Computed values

When the (101) surface of LiAlTe2 (space group I-42d) (against: water) is calculated with HSE06, as a correction to r2SCAN+rVV10 (remark: from the mean of two faces 0.9 eV apart; about 0.3 eV more on a face of like energy), the ionisation energy by HSE06 is 5.85 eV and the electron affinity by HSE06 is 2.77 eV.
We ran DFT (r2SCAN) on tetragonal TaMoSb (space group P4/nmm) and found that its net moment is 0.00 μB/atom.
We ran DFT (r2SCAN) on CsLaCdTe3 (space group Cmcm) and found that its net moment is 0.00 μB/atom.
We ran hybrid DFT (HSE06) on monoclinic Bi2MgPtO6 (space group P21/c) and found that its calculated band gap is 2.81 eV.
We ran DFT (r2SCAN) on hexagonal W3OsC2 (space group P-6m2) and found that its net moment is 0.00 μB/atom.
When hexagonal MoB2S4 (space group P-6) is calculated with an optimally tuned hybrid (PBE-based, with a spin-orbit correction), the calculated excess of the least direct gap over the band gap, by the optimally tuned hybrid is 0.10 eV.
When monoclinic Sr8Cu4(NO4)(AsO4)7 (space group Pm) is calculated with DFT-PBEsol, the volume is 14.9 Å³/atom.
We ran DFT (r2SCAN) on a (100) slab of orthorhombic magnesium tetraboride (space group Pnma) and found that its surface energy is 1.90 J/m2.